{"formula": "hydroxylated α-Al₂O₃(0001) (15.3 bridging OH nm⁻²)", "case": "reaction O-H* + Ge(NMe2)4 → O-Ge(NMe2)3* + HNMe2 (first ligand exchange), calculated in a cell of 1.37 square nanometers", "xc": "r2SCAN+rVV10", "zero-point correction to the barrier height measured from the adsorbed reactants [eV]": 0.00, "zero-point energy correction to the transition-state energy relative to the separated reactants [eV]": 0.03, "ZPE(adsorbed pre-reaction complex) − ZPE(separated reactants) [eV]": 0.02, "zero-point energy correction to the reaction energy (separated reactants to separated products) [eV]": -0.04}
{"formula": "amorphous SiO₂ with 4.1×10¹⁴ OH/cm²", "case": "reaction O-H* + O-AlBr2* → (O)2AlBr* + HBr (later ligand exchange; following O-H* + AlBr3 → O-AlBr2* + HBr; the grafted Al is bonded to one O and one OH of the surface), cell cross-section 1.45 nm² parallel to the surface", "xc": "r2SCAN+rVV10", "remark": "one patch of a glass that a learned potential made", "ΔE_ZPE of activation [eV]": -0.11}
{"formula": "H-terminated Si(110) except at the reaction site", "case": "reaction Si2H6(g) → Si2H5* + H* (dissociative adsorption) at two top atoms that face each other across a trough (bare Si and bare Si), cell cross-section 1.25 nm² parallel to the surface", "xc": "r2SCAN+rVV10", "ΔZPE‡ (transition state minus adsorbed state) [eV]": -0.06, "zero-point energy correction to the transition-state energy relative to the separated reactants [eV]": -0.06, "ZPE shift of the initial-state adsorption energy (before reaction) [eV]": 0.00, "ZPE contribution to the overall reaction energy, from the separated reactants to the product [eV]": 0.06}
{"formula": "chlorinated m-HfO₂(-111) with 9.2 Cl/nm²", "case": "ligand transfer Cl* + SiI(CH3)3 → I* + SiCl(CH3)3, which hands I to a top Hf atom (originally bonded to 4 O and 3 Cl), simulation cell with a 1.31 nm² cross-section parallel to the surface", "xc": "r2SCAN+rVV10", "remark": "includes the strain of a crowded layer", "zero-point energy correction to the activation barrier, relative to the adsorbed state [eV]": 0.01, "zero-point energy correction to the transition-state energy, relative to the separated reactants [eV]": 0.03, "zero-point energy change upon adsorption prior to reaction [eV]": 0.02}
{"formula": "InAs(001)-β2(2×4), clean", "case": "reaction AsH3(g) → AsH2* + H* (dissociative adsorption; AsH2 goes to the In atom and H to the As atom) at a threefold atom at the trench's edge and the dimer atom that it bears (bare In and bare As), cell cross-section 2.96 nm² parallel to the surface", "xc": "r2SCAN+rVV10", "ΔZPE‡ (transition state minus adsorbed state) [eV]": -0.09, "zero-point energy correction to the transition-state energy relative to the separated reactants [eV]": -0.05, "ZPE shift of the initial-state adsorption energy (before reaction) [eV]": 0.05, "ZPE contribution to the overall reaction energy, from the separated reactants to the product [eV]": 0.03}
{"formula": "bixbyite-structured In₂O₃ (111) surface without adsorbates", "case": "etch step CCl4(g) → CCl3 (near the surface, with no covalent bond to it) + Cl (on 2 In), where the CCl3 is held as a cation (CCl4 breaking its C-Cl bond), computational cell spanning 1.78 nm² in the surface plane", "xc": "r2SCAN+rVV10", "ΔZPE‡ (relative to the adsorbed state) [eV]": -0.02, "ZPE correction to the transition-state energy relative to the separated reactants [eV]": 0.00, "zero-point energy term in the adsorption energy of the pre-reaction complex [eV]": 0.02, "ZPE(product) − ZPE(separated reactants) [eV]": 0.01}
{"formula": "Ge(100)-(2×1), with one H on each dimer atom", "case": "reaction Ge-H* + Si2Cl6 → Ge-Cl* + SiH(SiCl3)Cl2 (ligand's swap with surface hydrogen; SiCl3 = trichlorosilyl), 1.28 nm² cell", "xc": "r2SCAN+rVV10", "ΔZPE‡ (transition state minus adsorbed state) [eV]": -0.01, "zero-point energy correction to the transition-state energy relative to the separated reactants [eV]": 0.00, "ZPE shift of the initial-state adsorption energy (before reaction) [eV]": 0.02, "zero-point energy correction to the reaction energy from the separated reactants to the separated products [eV]": 0.01}
{"formula": "otherwise clean GaN(10-10), strained by +1.5% in its plane", "case": "reaction NH3(g) + CH3* → NH2* + CH4(g) (exchange with a surface group; the molecule's H atom bonds to the surface group's C atom, and the rest of the molecule stays on the surface) at a surface Ga atom, a neighbouring N bears H, 1.35 nm² cell", "xc": "r2SCAN+rVV10", "ΔZPE‡ (transition state minus adsorbed state) [eV]": -0.16, "zero-point energy correction to the transition-state energy relative to the separated reactants [eV]": -0.03, "ZPE shift of the initial-state adsorption energy (before reaction) [eV]": 0.13, "zero-point energy correction to the reaction energy from the separated reactants to the separated products [eV]": 0.03}